hybrid DFT (HSE06) gives RbNa₂Au₃BiSb in R3m a mixing energy relative to RbNa₂Au₃Bi₂ and RbNa₂Au₃Sb₂ in the R3̄m structure of 1.118 meV per atom.